First-principles data

According to rev-vdW-DF2, the reaction Ru(chd)(CO)3* → Ru(chd)(CO)2* + CO* on Ru(0001) precovered with 7.5 NH per nm² (1.59 nm² cell, chd: 1,3-cyclohexadiene) (remark: this method missed its lab check on clean surfaces' barriers; the top lies below the separated reactants or products) has an activation barrier from the adsorbed reactant of -0.01 eV, an energy of the transition state relative to the gas-phase reactant of -2.92 eV and an energy of the transition state less that on the clean surface, both relative to the gas of 0.61 eV. At the RPBE//rev-vdW-DF2 level, the decomposition of surface-bound CH3CH2OH to surface-bound CH3CH2O and hydrogen adatom on Ir(111) shows an activation barrier from the adsorbed reactant of 0.74 eV and an energy of the transition state relative to the gas-phase reactant of 0.78 eV.